| Crystal | Method | Remark | Result |
|---|---|---|---|
| isolated W adatom on W(110) with 0.25 ML of Au substituted into the surface layer | transition-state theory on PBEsol with r2SCAN+rVV10's prefactor | not checked against measurements; the added element's arrangement is assumed | rate per path of hopping in the easiest direction (25 °C) 1.9e-17 s⁻¹; rate per path of hopping in the easiest direction (100 °C) 1.4e-11 s⁻¹; rate per path of hopping in the easiest direction (250 °C) 6.3e-05 s⁻¹; rate per path of hopping in the easiest direction (400 °C) 0.32 s⁻¹ |
| a single Co adatom on Al(111) with Ta in a quarter of its top layer | transition-state theory on r2SCAN+rVV10 | not checked against measurements; the adatom is metastable, as it's lower once it enters or rearranges the surface; functionals disagree on its spin; the added element's arrangement is assumed | rate per path of hopping in the easiest direction (25 °C) 4.1e+07 s⁻¹; rate per path of hopping in the easiest direction (100 °C) 3.5e+08 s⁻¹; rate per path of hopping in the easiest direction (250 °C) 3.9e+09 s⁻¹; rate per path of hopping in the easiest direction (400 °C) 1.5e+10 s⁻¹ |
| a single Ni adatom on Hf(0001) | transition-state theory on RPBE with PBEsol's prefactor | the same calculation in r2SCAN+rVV10 missed its lab check on barriers; the slab's magnetism may be an artefact | rate per path of hopping in the easiest direction (25 °C) 2.3e+08 s⁻¹; rate per path of hopping in the easiest direction (100 °C) 1.6e+09 s⁻¹; rate per path of hopping in the easiest direction (250 °C) 1.4e+10 s⁻¹; rate per path of hopping in the easiest direction (400 °C) 4.5e+10 s⁻¹ |
| a single Cu adatom on Ta(110) with Cr in a quarter of its top layer | transition-state theory on PBEsol | not checked against measurements; the search for paths was incomplete; a saddle lies slightly off the traced path; the added element's arrangement is assumed | rate per path of hopping in the easiest direction (25 °C) 68 s⁻¹; rate per path of hopping in the easiest direction (100 °C) 8600 s⁻¹; rate per path of hopping in the easiest direction (250 °C) 2.2e+06 s⁻¹; rate per path of hopping in the easiest direction (400 °C) 4.6e+07 s⁻¹ |
| Cu monomer on Ag(110) | transition-state theory on PBEsol with r2SCAN+rVV10's prefactor | the same calculation in r2SCAN+rVV10 missed its lab check on barriers | rate per path of hopping in the easiest direction (25 °C) 2e+07 s⁻¹; rate per path of hopping in the easiest direction (100 °C) 2.1e+08 s⁻¹; rate per path of hopping in the easiest direction (250 °C) 3e+09 s⁻¹; rate per path of hopping in the easiest direction (400 °C) 1.3e+10 s⁻¹ |
| Rh monomer on Au(111) | transition-state theory on RPBE with r2SCAN+rVV10's prefactor | the same calculation in r2SCAN+rVV10 missed its lab check on barriers; functionals disagree on its spin; only a scale, as the barrier is under 3 kT | rate per path of hopping in the easiest direction (250 °C) 1.9e+11 s⁻¹; rate per path of hopping in the easiest direction (400 °C) 3.3e+11 s⁻¹ |
| a single P adatom on Ru(0001) | transition-state theory on PBEsol with r2SCAN+rVV10's prefactor | the same calculation in r2SCAN+rVV10 missed its lab check on barriers | rate per path of hopping in the easiest direction (25 °C) 93000 s⁻¹; rate per path of hopping in the easiest direction (100 °C) 3.5e+06 s⁻¹; rate per path of hopping in the easiest direction (250 °C) 2.1e+08 s⁻¹; rate per path of hopping in the easiest direction (400 °C) 2.1e+09 s⁻¹ |
| Cl monomer on Mg(0001) | transition-state theory on PBEsol with r2SCAN+rVV10's prefactor | the same calculation in r2SCAN+rVV10 missed its lab check on barriers | rate per path of hopping in the easiest direction (25 °C) 1.2e+10 s⁻¹; rate per path of hopping in the easiest direction (100 °C) 3.6e+10 s⁻¹; rate per path of hopping in the easiest direction (250 °C) 1.2e+11 s⁻¹ |
| isolated Ag adatom on Cu(110) under 3% biaxial compressive strain | transition-state theory on r2SCAN+rVV10 | not checked against measurements | rate per path of hopping in the easiest direction (25 °C) 3.2e+07 s⁻¹; rate per path of hopping in the easiest direction (100 °C) 2.9e+08 s⁻¹; rate per path of hopping in the easiest direction (250 °C) 3.5e+09 s⁻¹; rate per path of hopping in the easiest direction (400 °C) 1.4e+10 s⁻¹ |
| a single Pd adatom on bare wurtzite ZnO(10-10) | transition-state theory on rev-vdW-DF2 with r2SCAN+rVV10's prefactor | the same calculation in r2SCAN+rVV10 missed its lab check on barriers | rate per path of hopping in the easiest direction (25 °C) 8.6e+06 s⁻¹; rate per path of hopping in the easiest direction (100 °C) 9.8e+07 s⁻¹; rate per path of hopping in the easiest direction (250 °C) 1.6e+09 s⁻¹; rate per path of hopping in the easiest direction (400 °C) 7.5e+09 s⁻¹ |
| individual Pd adatom on the (2×1) reconstruction of Si(100) with all dimer atoms singly H-terminated | transition-state theory on HSE06//r2SCAN+rVV10 with r2SCAN+rVV10's prefactor | the same calculation in r2SCAN+rVV10 missed its lab check on barriers; the adatom is metastable, as it's lower once it enters or rearranges the surface | rate per path of hopping in the easiest direction (25 °C) 17000 s⁻¹; rate per path of hopping in the easiest direction (100 °C) 800000 s⁻¹; rate per path of hopping in the easiest direction (250 °C) 6.4e+07 s⁻¹; rate per path of hopping in the easiest direction (400 °C) 7.2e+08 s⁻¹ |
| isolated Pt adatom on Ir(111) under 3% biaxial compressive strain | transition-state theory on RPBE with r2SCAN+rVV10's prefactor | not checked against measurements | rate per path of hopping in the easiest direction (25 °C) 1.1e+08 s⁻¹; rate per path of hopping in the easiest direction (100 °C) 7.9e+08 s⁻¹; rate per path of hopping in the easiest direction (250 °C) 7.1e+09 s⁻¹; rate per path of hopping in the easiest direction (400 °C) 2.4e+10 s⁻¹ |